First-principles data

a-SiO₂ slab with 4.1 surface OH per nm², reaction O-H* + MoO2Cl2 → O-MoO2Cl* + HCl at a full inhibitor layer of 1,2,4-triazole (bound by triazole + OH* → C2H2N3* + H2O; 3.4 per nm²), 1.45 nm² cell, gas at 10 Pa | transition-state theory on optB88-vdW//r²SCAN+rVV10 (remark: not checked against measurements; one patch of a glass that a learned potential made; the slab has a lower form; with estimated vibrations) | log10 of the net rate per site in s⁻¹, ignoring competing reactions (250 °C): -14.4 | log10 of the net rate per site in s⁻¹, ignoring competing reactions (400 °C): -11.3 | log10 of the net rate per site in s⁻¹, ignoring competing reactions (550 °C): -9.2
NH₂/NH-terminated amorphous Si₃N₄ (4.3 NH₂/nm², 4.3 NH/nm²), reaction MoOF4 → MoOF3* + F*, 1.16 nm² cell, gas at 10 Pa | transition-state theory on rev-vdW-DF2//r²SCAN+rVV10 (remark: this method missed its lab check on sticking probabilities; an electron probably moves on adsorption; its edge-sharing tetrahedra may be unusually reactive; one patch of a glass that a learned potential made; other bonds change too; the product can fall back, so it assumes a further step that takes 1 s; the slab has a lower form; with estimated vibrations) | log10 of the net rate per site in s⁻¹, ignoring competing reactions (150 °C): 0.2 | log10 of the net rate per site in s⁻¹, ignoring competing reactions (250 °C): 1.4 | log10 of the net rate per site in s⁻¹, ignoring competing reactions (350 °C): 1.0 | log10 of the net rate per site in s⁻¹, ignoring competing reactions (450 °C): -0.6